Calculated properties

| formula | case | theory | effective coordination number of Sc | mean bond length of Sc [Å] | effective coordination number of Zr | mean bond length of Zr [Å] | effective coordination number of O | mean bond length of O [Å] |
|---|---|---|---|---|---|---|---|---|
| Sc-doped polar orthorhombic ZrO$_{2}$ (Pca2₁) with Sc on 6.25% of cation sites and charge-compensating vacancies on 1.56% of O sites | +1% biaxial strain relative to the polar phase's (111) plane, lowest-energy orientation for this phase, one Zr$_{30}$Sc$_{2}$O$_{63}$ SQS cell | r2SCAN+rVV10 | 6.1 | 2.142 | 6.6 | 2.147 | 3.4 | 2.147 |